First-principles data

Formula & Space group & Case & Functional & Result \\
\hline
Ca2InGa2GeSi2O12F & P21/m & - & r²SCAN & conduction-band density of states effective mass 0.43 m_0; hole DOS mass 3.78 m_0; closest approach in energy of the next band to the lowest conduction band in the vicinity of the CBM 1.48 eV; smallest principal value of the conduction-band effective mass tensor 0.40 m_0; electron effective mass in the heaviest direction 0.49 m_0; abs(E$_c$↑ − E$_c$↓) 0.00 eV \\
Cd$_2$GeTe$_4$ & I$\bar{4}$, tetragonal & temperature: 600, bands: hse06, carriers: electrons, doping: 19 & perturbation theory (r²SCAN) & electronic relative permittivity ε$_{el}$ provided to AMSET 9.7 \\
RbNaMgBr$_3$Cl & Pmc2$_1$, orthorhombic & - & r²SCAN & K$_0$ 23 GPa \\
Zr$_4$Ni$_5$Sn$_4$ & P6$_3$mc, hexagonal & temperature: 300 & Boltzmann equation in PET-MAD, on a structure that the potential relaxed and DFT didn't & relative coherence contribution to the lattice thermal conductivity at 300 K (BTE, machine-learned potential) 26.01 %; 4ph share of the total scattering rate of heat-carrying phonons at 300 K (phonon BTE with an ML potential) 8.8 %; Λ$_{50}$ at 300 K (phonon BTE, MLIP) 14.6 nm; lattice contribution to the a-axis thermal conductivity at 300 K (MLFF + BTE) 1.50 W m⁻¹ K⁻¹; lattice thermal conductivity along the b axis at 300 K from the Boltzmann transport equation with a machine-learning potential 1.50 W m⁻¹ K⁻¹; κ$_L$ along c at 300 K (MLIP-BTE) 1.61 W m⁻¹ K⁻¹ \\
SrThAsN & F-43m & - & r²SCAN+rVV10 & density 7.02 g/cm³; formation energy with respect to competing phases 155 meV/atom; atomization energy per atom 5.52 eV atom⁻¹ \\
SrTeO$_3$ & Pbca, orthorhombic & - & HSE06 & calculated energy band gap 4.53 eV \\
WTc$_4$Si$_3$ & I4/mcm, tetragonal & - & r²SCAN & calculated energy band gap 0.00 eV \\
HgZn$_4$Te$_5$ & P2$_1$, monoclinic & - & r²SCAN+rVV10 & mean atomic volume 29.3 Å³ per atom \\
PbNb$_2$O$_6$ & P$\bar{3}$1m, trigonal & - & HSE06 & calculated lowest direct bandgap 3.66 eV \\
MgNiO$_3$ & R$\bar{3}$, rhombohedral & temperature: 300 & r²SCAN+U & phonon thermal conductivity κ$_{ph}$ in the direction where it is highest, from the Boltzmann equation with r2SCAN+U at 300 K 27.31 W m⁻¹ K⁻¹; κ$_l$,avg (300 K, isotopically pure, BTE, r²SCAN+U) 25.14 W m⁻¹ K⁻¹; four-phonon scattering fraction for heat-carrying modes at 300 K from the Boltzmann transport equation with r2SCAN+U 3.5 %; MFP above which phonons contribute half of κ$_L$ at 300 K from the Boltzmann transport equation with r²SCAN+U 60.1 nm; κ$_L$ along a at 300 K (BTE, r2SCAN+U) 27.31 W m⁻¹ K⁻¹; κ$_{lat}$,b (300 K, BTE, r²SCAN+U) 27.31 W m⁻¹ K⁻¹ \\
Ti2O2N & C2/m & - & r²SCAN & calculated energy band gap 0.00 eV \\
ScSbO$_4$ & P2$_1$/c, monoclinic & - & r²SCAN & r²SCAN fraction of the positive part of CTE(300 K) compensated by modes with γ$_i$ < 0 8 %; orientationally averaged coefficient of linear thermal expansion α$_L$ at 300 K from fully quasiharmonic r²SCAN calculations 4.0 ppm/K \\